At the DFT-r2SCAN level, selenium at the tellurium position in kotulskite (palladium monotelluride) (1 of 16 replaced) shows a substitutional energy of 0.21 eV.